First-principles data

Task: estimate the r2SCAN+U result for MgNiGe2O6 (C2/c) (at 600 kelvin).
Answer: κ_lat 3.9 W/(m K), isotopically pure lattice thermal conductivity 3.9 W/(m K), lattice thermal conductivity including grain-boundary scattering (100 nm grains) 3.0 W/(m K), phononic thermal diffusivity 1.2 mm²/s, ρc_v 3.21 MJ/(m³ K) and anharmonic linewidth/frequency (heat-capacity-weighted, %) 3.9

Task: estimate the PBEsol+U result for Ag5Co2F12 (C2/m) (remark: without LO-TO splitting).
Answer: highest Γ-point phonon frequency 557 cm^-1